* scheelite-type barium tungstate, Zr at the W position (Zr_W), 1 in every 8 substituted: DFT (r2SCAN) a-axis lattice constant 5.676 Å, lattice parameter c 12.62 Å, mean dopant-site bond length (CN = 4) 1.973 Å, volume change per atom 0.673 %
* HfZrGe2As2 [P4mm]: DFT (r2SCAN) a-axis lattice constant 3.671 Å, lattice parameter c 8.321 Å
* Ag2InAlTe4 [No. 82], Cd at the In position (Cd_In), 1 in every 5 substituted: DFT (r2SCAN) a-axis lattice constant 6.428 Å, lattice parameter c 12.50 Å, mean dopant-site bond length (CN = 4) 2.821 Å, volume change per atom -0.331 %
* VWRhPt [No. 47], Re at the W position (Re_W), 1 in every 8 substituted: DFT (r2SCAN) a-axis lattice constant 3.793 Å, cell length b 3.839 Å, lattice parameter c 3.916 Å, mean dopant-site bond length (CN = 12) 2.707 Å, volume change per atom -0.258 %
* Ti2CrIr [No. 123]: DFT (r2SCAN) a-axis lattice constant 3.031 Å, lattice parameter c 6.172 Å, ρ_calc 9.957 g/cm³, mean nearest-neighbour (NN) spacing 2.620 Å, average bond length from Ti to its 14 closest atoms 2.816 Å
* Sn2Ge9Si [P3m1], Sb substituting for Sn (site 1 of 2), 1 in 8: DFT (r2SCAN) a-axis lattice constant 4.128 Å, lattice parameter c 20.10 Å, mean dopant-site bond length (CN = 4) 2.653 Å, volume change per atom 0.541 %
* Bi2MoO6 [No. 136], Nb at the Mo position (Nb_Mo), 1 in every 4 substituted: DFT (r2SCAN) a-axis lattice constant 5.047 Å, lattice parameter c 10.24 Å, mean dopant-site bond length (CN = 6) 2.007 Å, volume change per atom 0.118 %
* Sc8BiSb5 [No. 82]: DFT (r2SCAN) a-axis lattice constant 8.745 Å, lattice parameter c 8.701 Å